First-principles data

We ran PBEsol on CdLa2MnO6 in R-3 (on the lattice of MgLa2MnO6) and found that its largest spin moment on one atom is 2.611 μB, its magnetocrystalline anisotropy (positive for an easy axis) is 0.010 meV/atom, its magnetocrystalline anisotropy per volume (positive for an easy axis) is 0.140 MJ/m³ and its orbital moment of the most magnetic element is -0.025 μB.